- trigonal MoO4W [P-3m1]: rev-vdW-DF2 reciprocal of the direction-averaged inverse hole effective mass 0.516 mₑ
- trigonal C2HfSi [P3m1]: DFT (LDA) reciprocal of the direction-averaged inverse hole effective mass 0.917 mₑ
- rhombohedral CO6SiSr2 [R32]: DFT-PBE (remark: doubtful) reciprocal of the direction-averaged inverse hole effective mass 5.234 mₑ
- rhombohedral LaO12Sb5 [R-3m], under biaxial strain of +1% in the (0001) plane: DFT (LDA) (remark: doubtful) reciprocal of the direction-averaged inverse hole effective mass 2.070 mₑ
- GeTiO4 [P312], on the lattice of GeSiO4: DFT-PBEsol reciprocal of the direction-averaged inverse hole effective mass 2.478 mₑ
- zinc-blende InP [F-43m], +1.5% uniaxial strain along [110]: DFT (r2SCAN) reciprocal of the direction-averaged inverse hole effective mass 0.162 mₑ, ΔE vs. the undeformed cell 1.629 meV/atom, σ_uniaxial (tensile > 0) 1.366 GPa [expt.: unstrained InP (zincblende, F-43m): hole mass 0.6 m_e]
- monoclinic GeMgO6Sc2 [P2_1/c]: r2SCAN+D3(BJ) reciprocal of the direction-averaged inverse hole effective mass 1.298 mₑ
- BaCaZr2O6 [I-42m]: DFT-PBEsol reciprocal of the direction-averaged inverse hole effective mass 1.259 mₑ
- monoclinic LiNa3Nb4O12 [C2], under biaxial strain of +1.5% in the (001) plane: DFT-PBEsol (remark: doubtful) reciprocal of the direction-averaged inverse hole effective mass 2.538 mₑ
- orthorhombic AgBrClIn [Amm2]: LAK (remark: doubtful) reciprocal of the direction-averaged inverse hole effective mass 0.801 mₑ
- orthorhombic BGa2P3 [Imm2], under biaxial strain of -3% in the (001) plane: RPBE reciprocal of the direction-averaged inverse hole effective mass 0.253 mₑ
- cubic CaHfO6SrTi [F-43m], in the unit cell of SrCaHfZrO6: DFT (r2SCAN) (remark: doubtful) reciprocal of the direction-averaged inverse hole effective mass 1.294 mₑ